Calculated properties

When the band of the O-H stretch of weakly hydrogen-bonded OH bonded to Si (one mode per cell) at the reacting site after the step O-H* + Si(nPr)(OMe)3 → O-Si(OMe)3* + C3H8 on α-cristobalite SiO2(101) surface with 4.9 single silanol groups per nm² (1.6 nm² cell) is calculated with rev-vdW-DF2 (remark: the product may have lower forms), the mean bond distance of the stretching bonds is 0.979 angstrom.